Computed values

Within HSE06, H on N's site in Si2ON2 in Cmc21 is found to have a closest hydrogen–silicon distance, charge state +2 of 1.66 angstrom, a displacement of H from the lattice site in charge state +2 of 0.35 angstrom, a closest hydrogen–silicon distance, charge state 0 of 1.45 angstrom, a displacement of H from the lattice site in charge state 0 of 1.12 angstrom, a closest hydrogen–silicon distance, charge state -2 of 1.80 angstrom and a displacement of H from the lattice site in charge state -2 of 1.33 angstrom.
a periodic (001) heterostructure of alternating B1-phase SrO and BaO layers (3 and 1 cation planes in turn, stress-free, space group P4/mmm) was studied in HSE06 on r2SCAN+rVV10 geometries (remark: not checked against measurements), where its theoretical energy band gap equals 3.6 eV.
O-deficient, Sc-doped monoclinic ZrO2 (P21/c), 18.8% of cation sites holding Sc and 4.69% of O sites empty for charge neutrality (stress-free, one quasi-random Zr26Sc6O61 cell) was studied in HSE06 on r2SCAN+rVV10 geometries (remark: not checked against measurements), where its theoretical energy band gap (counting any defect levels) equals 5.3 eV.
polar orthorhombic (Pca21) HfO2 with La on 6.25% of the cation sites and compensating vacancies on 1.56% of the O sites ((001) film at +1% biaxial strain, one quasi-random Hf30La2O63 cell) was studied in r2SCAN (remark: not checked against measurements), where its cell parameter a equals 5.334 angstrom, its b-axis lattice parameter equals 5.107 angstrom and its c equals 5.077 angstrom.
one additional La atom in an amorphous SiOₓ network with x = 1.5 (charge +1, Fermi level at mid-gap, mean over cells' lowest sites) was studied in DD-PBE0 on r2SCAN geometries (remark: not checked against measurements; the glass is a bond-switching model), where its insertion energy relative to an isolated La atom equals -4.27 eV.
An In atom (neighbours O at 2.05, 2.09, 2.12, 2.32, 2.38 and 2.48 Å; nearest metal Zn at 3.13 Å; 4.02 Å from the defect) at an O vacancy (charge +1; the missing O was bonded to 1 In, 1 Ga and 2 Zn; nearest metals Ga at 1.8 Å, In at 2.0 Å, Zn at 2.6 Å, Zn at 2.8 Å and Zn at 2.9 Å) in amorphous oxide with a metal composition of In:Ga:Zn = 3:1:2 was studied in HSE06 on r2SCAN geometries (remark: a learned potential made the glass; the structure isn't a minimum in HSE06; this form is never the stable one in HSE06), where its s-projected atomic spin population (PAW sphere) equals 0.003 electrons, its p spin population ρp inside the atom's PAW sphere equals 0.003 electrons and its net spin of d character in the atom's projector augmented-wave sphere equals 0.002 electrons.
Within binary-encounter-Bethe (BEB) theory on Hartree-Fock orbitals with an ωB97M-V threshold, gaseous CHFI2 (name: fluorodiiodomethane) (remark: not checked against measurements) is found to have a maximum total EI cross section of 12.7 Å² and a position of the maximum in the electron ionisation cross-section of 63 eV.
Within PBEsol on r2SCAN geometries, a single interstitial Tl atom in a-Si3N4 (charge +1, mean over cells) (remark: not checked against measurements; a learned potential made the glass; the guest binds to a flaw of the glass in some cells; a lower path may be missing) is found to have a migration barrier over 10 Å from the lowest-energy site of 5.71 eV.
The reaction HfCl4 → HfCl3* + Cl* (dissociative adsorption) on InP(110) surface without adsorbates (1.47 nm² cell) was studied in r2SCAN+rVV10 (remark: not checked against measurements), where its E_ads before reaction (negative = bound) equals -1.48 eV and its ΔE_rxn from the separated reactants to the product equals -1.07 eV.
Within PBE0-D3(BJ) on r2SCAN+rVV10 geometries, the reaction Si-H + NH3 → Si-NH2 + H2 of one molecule with one Si-H bond in hydrogenated amorphous silicon nitride (SiN:H) with 20% H (modelled as Si44N62H26) (at one 1.48 Å bond picked as typical, with the attacked Si bonded to H at 1.48, N at 1.73, N at 1.74 and N at 1.81 Å, and the leaving H to 1 Si) (remark: barely checked against measurements; the glass is a bond-switching model; probably about 0.2 eV too low, to judge by coupled cluster on molecules) is found to have an activation energy relative to the molecule's lowest-energy state next to the bond of 1.98 eV.
A substitutional cobalt atom (Co_Ag) in Ag was studied in PBEsol (remark: this method missed its lab check), where its change in defect formation energy at -1.5% volumetric strain under hydrostatic deformation equals -63 meV, its change in defect formation energy at +1.5% volumetric strain under hydrostatic deformation equals 59 meV, its formation energy relative to the unstrained crystal at -2% biaxial strain in the (111) plane equals -90 meV, its formation energy relative to the unstrained crystal at +2% biaxial strain in the (111) plane equals 94 meV, its ΔE^f (σ ∥ [100], ε = -1%) equals -6 meV and its ΔE^f (σ ∥ [100], ε = +1%) equals 6 meV.
An O atom (bonded to 2 In and 2 Zn; 3.33 Å from the defect) at interstitial H (charge -1; as H on metal; nearest metals Zn at 1.7 Å, Zn at 1.8 Å, In at 2.6 Å, In at 2.9 Å and Ga at 3.0 Å) in amorphous oxide with a metal composition of In:Ga:Zn = 5:1:6 was studied in HSE06 on r2SCAN geometries (remark: such values missed their lab check; a learned potential made the glass; usually not the lowest form at this charge), where its ¹⁷O C_Q equals 3.21 MHz.
Butanethiol adsorbed on methylated amorphous SiO2 (a model of SiOCH), with 2.8 Si-CH3 and 1.4 OH per nm² (1.45 nm² cell, gas at 10 Pa) was studied in transition-state theory on rev-vdW-DF2//r2SCAN+rVV10 (remark: not checked against measurements; one patch of a glass that a learned potential made; the slab may have a lower form), where its base-10 logarithm of the equilibrium fractional coverage of the intact adsorbate at 250 °C, without reactions equals -6.5.
substitutional Sn on the W site next to S vacancy in freestanding 2H-WS2 monolayer was studied in r2SCAN+rVV10 (remark: a lower bound, as the guest's own compounds aren't counted; not checked against measurements), where its defect formation energy in the neutral charge state, W-rich limit, α-Sn reference equals 5.89 eV and its defect formation energy in the neutral charge state, S-rich limit, α-Sn reference equals 4.61 eV.
Within TASK, interstitial H near the interface of SiO2 on Si(001) (model 3) (5.6 Å into the amorphous SiO2 from interface 1, bonded to 1 O at charge +1, bonded to 1 Si at charge -1) (remark: one site in one model; a lower state of another sort isn't counted; its depth differs with its charge; the same calculation in HSE06 missed its lab check) is found to have an effective correlation energy U_eff at charge state 0 of -1.49 eV.
Within r2SCAN, a Ga dangling bond (backed by three N) with added OH near the interface of SiO2 on the polar faces of GaN (0.7 Å into the GaN from interface 1, the Ga face, (0001), of GaN against SiO2) (remark: one site in one model; shallow levels aren't counted; a lower structure may be missing; the passivant also bonds to other atoms; the defect moves or rebonds away from this site) is found to have a lowest-energy charge state with the Fermi level at the GaN valence band edge of 2 e and an equilibrium charge state with EF at the conduction band edge of GaN of 0.00 e.
the K–Pb pair (neutral atoms, isolated) (lowest electronic state found, relative to the separate atoms) was studied in scalar-relativistic ωB97M-V (remark: not checked against measurements; lacks spin-orbit coupling, which matters here), where its interatomic potential at 2.8 Å equals -0.855 eV.
Within LAK on r2SCAN geometries, a Zn atom (bonded to 4 O and 1 H; to 4 O without the defect; 2.05 Å from the defect) at interstitial H (charge -1; as H on metal; nearest metals Ga at 1.6 Å, Zn at 2.1 Å, Ga at 3.2 Å, Zn at 3.4 Å and In at 3.7 Å) in low-density amorphous InGaZnO4 (4.75 g/cm³) (remark: such values missed their lab check; a learned potential made the glass; usually not the lowest form at this charge) is found to have a C_Q(⁶⁷Zn) of 36.2 MHz.
TiN in No. 225 (in compression along [110], other stresses relaxed) was studied in r2SCAN, where its transverse strain ε_[001] under an applied compressive strain of 12% equals 1.0 %, its transverse strain ε_[001] under an applied compressive strain of 14% equals 0.9 %, its transverse strain ε_[001] under an applied compressive strain of 16% equals 0.8 % and its transverse strain ε_[001] under an applied compressive strain of 18% equals 0.4 %.
Within r2SCAN-D4//ωB97X-D3(BJ), the gas-phase dissociation SiBr(NMe2) → Si(NMe2) + Br (remark: not checked against measurements) is found to have a ΔE_diss(0 K) of 3.80 eV.
gas-phase abstraction from TaBr5 by SiH3 to form TaBr4 and SiH3Br was studied in ωB97X-D3(BJ), where its Ta Hirshfeld charge (first product) equals 0.42 e, its Si–Br internuclear separation for the new bond in the second-listed product equals 2.21 angstrom, its Mayer bond order of the second product's new silicon–bromine bond equals 1.13 and its Hirshfeld charge of the silicon atom in the second product equals 0.31 e.
Within transition-state theory on r2SCAN+rVV10, the reaction N-H* + Hf(MeCp)2Me2 → N-Hf(MeCp)2Me* + CH4 (Hf(MeCp)2Me2 = dimethylbis(methylcyclopentadienyl)hafnium) at a full inhibitor layer of acetylacetone (enol) (bound by Hacac + NH2* → C5H7O2* + NH3; 3.4 per nm²), less one molecule per cell, on a-Si3N4 with an areal density of 4.3 per nm² for NH2 and 4.3 per nm² for NH (1.16 nm² cell, gas at 10 Pa) (remark: not checked against measurements; its edge-sharing tetrahedra may be unusually reactive; one patch of a glass that a learned potential made; the slab has a lower form; with estimated vibrations) is found to have an Arrhenius Ea of the reaction from the adsorbed state at 250 °C of 2.45 eV, a log10 of the frequency factor for reaction of the adsorbed molecule in s⁻¹ at 250 °C of 11.3, a log10 of the rate constant from the adsorbed state in s⁻¹ at 250 °C of -12.4 and a log10 of the probability of reaction per gas-surface collision at 250 °C of -23.1.
SiCl4 on the Si-terminated PtSi(011) surface (axes b < a < c) was studied in rev-vdW-DF2 (remark: this method missed its lab check on binding energies), where its ΔG_ads (harmonic approximation, 200 °C, 10 Pa) equals 0.79 eV, its ΔG_ads (harmonic approximation, 300 °C, 10 Pa) equals 1.02 eV and its ΔG_ads (harmonic approximation, 400 °C, 10 Pa) equals 1.24 eV.
Within LAK, Si substituting for Hf in a Ti3AlC(001)/monoclinic HfO2(001)/Ti3AlC(001) stack (2.9 Å from the electrode's outer plane at interface 1, at a site bonded to 6 O, 7.5×10¹³ per cm²) (remark: one site in one model) is found to have an electron transfer to the electrode from the defect (QTAIM/Bader), number of electrons of 0.09 and a Q_Bader(Si) of 3.34 e.
Within HSE06 on r2SCAN geometries, an O atom (bonded to 2 In and 1 Ga; 2.74 Å from the defect) at an O vacancy holding one H (charge +1; as H on metal; the missing O was bonded to 3 Ga; nearest metals Ga at 1.8 Å, Ga at 1.8 Å, Ga at 2.2 Å, Ga at 3.5 Å and Ga at 3.9 Å) in amorphous In-Ga oxide (In:Ga = 1:5) (remark: such values missed their lab check; a learned potential made the glass) is found to have a ¹⁷O C_Q of 5.97 MHz.
the reaction SiCl3* → SiCl2* + Cl* on Co/Si-terminated CoSi(100) was studied in r2SCAN+rVV10//rev-vdW-DF2 (remark: the same calculation in rev-vdW-DF2 missed its lab check; the slab's lower magnetic state isn't used), where its activation barrier relative to the adsorbed reactant equals 0.09 eV.
Within scalar-relativistic r2SCAN, the Cl–Se pair (neutral atoms, isolated) (lowest electronic state found, classical scattering by the repulsive part of the potential, Se striking Cl at rest, by laboratory energy) (remark: not checked against measurements) is found to have a nuclear stopping cross-section Sn(E) at E = 323 eV of 522 eV Å², a nuclear stopping cross-section Sn(E) at E = 968 eV of 917 eV Å², a nuclear stopping cross-section Sn(E) at E = 3228 eV of 1490 eV Å² and a nuclear stopping cross-section Sn(E) at E = 9683 eV of 2150 eV Å².
MoO2Br2* + H* → MoO2Br* + HBr* on Mo(110) predosed to 5.3 H per nm² (1.12 nm² cell) was studied in harmonic transition-state theory on rev-vdW-DF2 (remark: this method missed its lab check on clean surfaces' barriers; it may split as it lands; no saddle, and the path may rise further; may be too fast, as any rise to the separated fragments isn't counted), where its log10 of the forward rate constant in s⁻¹ at 200 °C, per site at unit coverages equals -12.3, its log10 of the forward rate constant in s⁻¹ at 300 °C, per site at unit coverages equals -7.7 and its log10 of the forward rate constant in s⁻¹ at 400 °C, per site at unit coverages equals -4.5.
Zr3Pd4 in No. 148 (r2SCAN structure) was studied in r2SCAN, where its product of bulk resistivity and electron mean free path for current along a, with constant mean free path equals 26.7 ×10⁻¹⁶ Ω m², its ρ₀λ product along c (constant mean free path approximation) equals 15.0 ×10⁻¹⁶ Ω m² and its ρ0λ from the directionally averaged conductivity in the constant-mean-free-path approximation equals 21.2 ×10⁻¹⁶ Ω m².
Within HISS, substitutional tungsten on the hafnium site (W_Hf) in HfZrO4 in No. 7 (net spin 3 μB at charge -1 and 2 μB at charge -2) (remark: one charge is never the lowest (negative U)) is found to have a ΔQ (-1/-2) of 3.67 amu^½ Å and a maximum atomic displacement between charge states -1 and -2 of 0.22 angstrom.
H_i defect in amorphous In-Ga oxide, cation ratio In:Ga = 1:1 (180-atom sample no. 6) was studied in HSE06 (remark: a learned potential made the glass; not checked against measurements; the RPA puts such levels lower in energy), where its energy below the CB edge at which the formation energies of the most stable +1 site and the most stable -1 site cross (hydride only for charge -1) equals -0.99 eV and its depth of the thermodynamic transition level ε(+1/-1) below the CBM, using the most stable site for each charge equals -0.71 eV.
the gas-phase reaction Rh(MeCp)(CO)2 → Rh(MeCp)(CO) + CO was studied in a collision-limit estimate on ωB97M-V//PBE0-D3(BJ) (remark: not checked against measurements; a ground state's spin is unsure), where its log10 of an upper bound on the high-pressure rate constant in s⁻¹ at 200 °C equals -4.8, its log10 of an upper bound on the high-pressure rate constant in s⁻¹ at 300 °C equals -0.9 and its log10 of an upper bound on the high-pressure rate constant in s⁻¹ at 400 °C equals 1.9.